Computed values

Calculations on an AlPdSi(111) slab (F-43m, cubic) with DFT (r2SCAN) yield a surface energy of 1.3 J/m². Calculations on the (105) surface of BiSc4Si2O4 (I4/mmm) with DFT (r2SCAN) yield a surface energy of 0.9 J/m². Calculations on a MnS4Sc2(100) slab (Fd-3m, cubic) with DFT (r2SCAN) (remark: may be polar) yield a surface energy of 0.8 J/m². With DFT (r2SCAN), we obtain for the (110) surface of BaPd3Sb4 (Cmcm) a surface energy of 0.5 J/m². Calculations on the (111) surface of ZrMoN2 (Pnma) with DFT (r2SCAN) yield a surface energy of 2.1 J/m². Calculations on a B4TaZr(10-17) slab (R-3m, rhombohedral) with DFT (r2SCAN) yield a surface energy of 3.1 J/m². Calculations on an In3ScSe10Ti2(10-1) slab (C2/m, monoclinic) with r2SCAN+rVV10 yield a surface energy of 0.5 J/m². Calculations on a Bi3ClS4(201) slab (C2/m, monoclinic) with DFT (r2SCAN) (remark: perhaps lowered by a distortion) yield a surface energy of 0.1 J/m². With DFT (r2SCAN), we obtain for a NOSc3(11-26) slab (R-3, rhombohedral) a surface energy of 1.4 J/m². With DFT (r2SCAN), we obtain for a BeS2Zn(100) slab (Pna21, orthorhombic) a surface energy of 0.6 J/m². With DFT (r2SCAN), we obtain for an In2MgN4Sn(120) slab (Pmn21, orthorhombic) a surface energy of 1.6 J/m². With DFT (r2SCAN), we obtain for a CdSeTe(210) slab (P213, cubic) a surface energy of 0.3 J/m².